Computed values

r2SCAN predicts that Co on Ta's site in ferroelectric LiTaO3 in R3c (remark: this charge state isn't settled) has a nearest-neighbor Co-O distance (charge state +6) of 1.62 Å, a Δr(Co) from the lattice site, q = +6 of 0.51 Å, a nearest-neighbor Co-O distance (charge state +3) of 1.71 Å and a Δr(Co) from the lattice site, q = +3 of 0.61 Å.
DD-RSH-CAM gives a cobalt interstitial (Co(i)) in ceria (ceric oxide) in Fm-3m, No. 225 a nearest-neighbor Co-O distance (charge state +5) of 1.89 Å, a nearest-neighbor Co-O distance (charge state +4) of 2.04 Å, a nearest-neighbor Co-O distance (charge state +2) of 2.26 Å and a nearest-neighbor Co-O distance (charge state +1) of 2.20 Å.